Calculated properties

* SrRhO₆At [P312, no. 149]: PET-MAD-S 1.6 (machine-learned potential) Hill-averaged shear modulus G_H 38.20 GPa, Young's modulus E in the Hill approximation 100.7 GPa, C11 194.4 GPa, C12 118.1 GPa, C13 54.74 GPa, C33 89.97 GPa
* NbCoSi [F4̄3m, no. 216]: MACE-MPA-0 (machine-learned potential) Hill-averaged shear modulus G_H 84.08 GPa, Young's modulus E in the Hill approximation 220.8 GPa, C11 301.4 GPa, C12 144.0 GPa, C44 87.89 GPa, isotropic Poisson ratio (VRH) 0.313
* Fe₂Co₃Ni₂ [R3m, no. 160]: PET-OMat-S (machine-learned potential) Hill-averaged shear modulus G_H 63.47 GPa, Young's modulus E in the Hill approximation 168.3 GPa, C11 287.9 GPa, C12 122.1 GPa, C13 77.46 GPa, C33 322.5 GPa
* RbAu₃Si [R3m, no. 160]: r2SCAN Hill-averaged shear modulus G_H 21.20 GPa, Young's modulus E in the Hill approximation 57.44 GPa, C11 123.2 GPa, C12 63.77 GPa, C13 46.50 GPa
* ordered Ga₀.₂Sc₀.₄Al₀.₄N [C2/m, no. 12]: PET-MAD-S 1.6+D3(BJ) (machine-learned potential) Hill-averaged shear modulus G_H 173.2 GPa, Young's modulus E in the Hill approximation 416.4 GPa, frequency of the highest optical mode at Γ in the computed cell 769.1 cm^-1, isotropic Poisson ratio (VRH) 0.202, polycrystalline longitudinal sound velocity 9.722 km/s, v_t (polycrystal) 5.941 km/s
* YTiCu₃Pd₃ [Pm, no. 6]: SevenNet-l3i5 (machine-learned potential) Hill-averaged shear modulus G_H 29.79 GPa, Young's modulus E in the Hill approximation 82.58 GPa, frequency of the highest optical mode at Γ in the computed cell 204.6 cm^-1, isotropic Poisson ratio (VRH) 0.386, polycrystalline longitudinal sound velocity 4.330 km/s, v_t (polycrystal) 1.866 km/s
* HfNi₆Zn [P6̄m2, no. 187]: HSE06 (remark: doubtful) Hill-averaged shear modulus G_H 53.31 GPa, Young's modulus E in the Hill approximation 144.4 GPa, C11 232.6 GPa, C12 159.6 GPa, C13 100.5 GPa, C33 299.0 GPa
* Ba₂AuO₂F [R3̄m, no. 166]: PBEsol Hill-averaged shear modulus G_H 11.00 GPa, Young's modulus E in the Hill approximation 30.63 GPa, C11 79.60 GPa, C12 56.73 GPa, C13 38.59 GPa, C33 43.14 GPa
* InSnI₃ [C2/m, no. 12]: PET-OMAD-S+D3(BJ) (machine-learned potential) (remark: doubtful: it relaxed to a cell whose proportions differ from the given one's by over 8%) Hill-averaged shear modulus G_H 8.38 GPa, Young's modulus E in the Hill approximation 22.04 GPa, isotropic Poisson ratio (VRH) 0.315, polycrystalline longitudinal sound velocity 2.313 km/s, v_t (polycrystal) 1.202 km/s, Debye temperature from elastic constants 122.2 K
* ordered Sn₀.₃₁₂₅Si₀.₁₈₇₅Ge₀.₅ [Pm, no. 6]: PET-OMat-S (machine-learned potential) Hill-averaged shear modulus G_H 31.69 GPa, Young's modulus E in the Hill approximation 78.67 GPa, isotropic Poisson ratio (VRH) 0.241, Vickers hardness (empirical model) 4.785 GPa
* Sc₄HfN₄ [R3̄m, no. 166]: MACE-MPA-0 (machine-learned potential) Hill-averaged shear modulus G_H 105.0 GPa, Young's modulus E in the Hill approximation 260.8 GPa, C11 356.2 GPa, C12 88.98 GPa, C13 73.11 GPa, C33 333.4 GPa
* CsRbH₂Br₃Cl [C2, no. 5]: HSE06 Hill-averaged shear modulus G_H 4.44 GPa, Young's modulus E in the Hill approximation 11.55 GPa, ΔE_mix vs. I422 CsRbH₂Cl₄ and I422 CsRbH₂Br₄ -4.490 meV/atom, isotropic Poisson ratio (VRH) 0.301, polycrystalline longitudinal sound velocity 2.246 km/s, v_t (polycrystal) 1.198 km/s
* Bi5SbSe2Te7 [Cm]: PET-OMat-S+D3(BJ) (machine-learned potential) Hill-averaged shear modulus G_H 18.48 GPa, Young's modulus E in the Hill approximation 48.00 GPa, isotropic Poisson ratio (VRH) 0.299
* Co2AlSi [Fm-3m]: PET-OMat-S (machine-learned potential) Hill-averaged shear modulus G_H 77.53 GPa, Young's modulus E in the Hill approximation 205.7 GPa, C11 256.5 GPa, C12 167.7 GPa, C44 112.6 GPa, isotropic Poisson ratio (VRH) 0.326
* Ta₂Nb₃Ge [Cmmm, no. 65]: PET-OMat-S (machine-learned potential) Hill-averaged shear modulus G_H 49.06 GPa, Young's modulus E in the Hill approximation 134.3 GPa, frequency of the highest optical mode at Γ in the computed cell 222.7 cm^-1, ΔE_mix vs. Cmmm Nb₅Ge and Cmmm Ta₅Ge 0.661 meV/atom, isotropic Poisson ratio (VRH) 0.369, polycrystalline longitudinal sound velocity 4.617 km/s
* Ga₂Al₂BP₅ [Cm, no. 8]: PET-OMat-S (machine-learned potential) Hill-averaged shear modulus G_H 57.20 GPa, Young's modulus E in the Hill approximation 141.3 GPa, frequency of the highest optical mode at Γ in the computed cell 652.4 cm^-1, ΔE_mix vs. Cm Ga₂Al₃P₅ and Cm Ga₂B₃P₅ 53.12 meV/atom, isotropic Poisson ratio (VRH) 0.236, Vickers hardness (empirical model) 8.637 GPa
* Yb₂PdIr₃ [R3̄m, no. 166]: SevenNet-l3i5 (machine-learned potential) Hill-averaged shear modulus G_H 51.41 GPa, Young's modulus E in the Hill approximation 139.7 GPa, frequency of the highest optical mode at Γ in the computed cell 248.4 cm^-1, isotropic Poisson ratio (VRH) 0.359, polycrystalline longitudinal sound velocity 3.851 km/s, v_t (polycrystal) 1.805 km/s
* MoRu₇ [P6̄m2, no. 187]: PET-MAD-S 1.6 (machine-learned potential) Hill-averaged shear modulus G_H 117.6 GPa, Young's modulus E in the Hill approximation 304.5 GPa, C11 402.7 GPa, C12 176.0 GPa, C13 144.9 GPa, C33 495.0 GPa
* cubic inverse perovskite Ca₃GeO: BEEF-vdW Hill-averaged shear modulus G_H 47.88 GPa, Young's modulus E in the Hill approximation 111.0 GPa, C11 116.9 GPa, C12 22.93 GPa, C44 48.48 GPa, isotropic Poisson ratio (VRH) 0.159
* W₂RuIr [C2/m, no. 12]: PET-OMAD-S (machine-learned potential) Hill-averaged shear modulus G_H 149.3 GPa, Young's modulus E in the Hill approximation 387.2 GPa, frequency of the highest optical mode at Γ in the computed cell 242.2 cm^-1, ΔE_mix vs. Pmma WIr and Pmma WRu -13.15 meV/atom, isotropic Poisson ratio (VRH) 0.297, polycrystalline longitudinal sound velocity 5.246 km/s
* Ti₅Ni₃ [Im3̄m, no. 229]: EAM (force field) Hill-averaged shear modulus G_H 34.48 GPa, Young's modulus E in the Hill approximation 94.41 GPa, C11 128.4 GPa, C12 116.0 GPa, C44 87.38 GPa, isotropic Poisson ratio (VRH) 0.369
* Sc8Ru6CoRh [Cmmm]: PET-OMat-S (machine-learned potential) Hill-averaged shear modulus G_H 48.45 GPa, Young's modulus E in the Hill approximation 129.7 GPa, frequency of the highest optical mode at Γ in the computed cell 298.0 cm^-1, ΔE_mix vs. I4/mmm Sc₄Ru₃Co and I4/mmm Sc₄Ru₃Rh 0.372 meV/atom, isotropic Poisson ratio (VRH) 0.338, polycrystalline longitudinal sound velocity 5.276 km/s
* Nb₄Fe₂NiPtSn₄ [I4̄, no. 82]: HSE06 Hill-averaged shear modulus G_H 78.22 GPa, Young's modulus E in the Hill approximation 204.2 GPa, ΔE_mix vs. I4̄2d Nb₂FePtSn₂ and I4̄2d Nb₂FeNiSn₂ 6.357 meV/atom, isotropic Poisson ratio (VRH) 0.305, polycrystalline longitudinal sound velocity 5.471 km/s, v_t (polycrystal) 2.895 km/s
* Co4Pd8NiPt3 [R3m]: PET-OMat-S (machine-learned potential) Hill-averaged shear modulus G_H 66.97 GPa, Young's modulus E in the Hill approximation 178.4 GPa, C11 283.3 GPa, C12 133.6 GPa, C13 114.2 GPa, C33 301.5 GPa